DFT results

gallium dangling bond bonded to three N with Zn substituted for the gallium atom, near the interface of Si$_3$N$_4$ on the polar faces of Al$_{0.25}$Ga$_{0.75}$N, interface 1: metal-face Al$_{0.25}$Ga$_{0.75}$N(0001)/Si$_3$N$_4$, 0.6 Å into Al$_{0.25}$Ga$_{0.75}$N / HSE06 hybrid DFT (remark: one site in one model; a hybrid's energy for a metal is a doubtful reference; not checked against measurements) / passivation reaction energy (negative if exothermic) exchanging atoms with hcp Zn and α-Ga (Fermi level at mid-gap of Al0.25Ga0.75N): 0.49 eV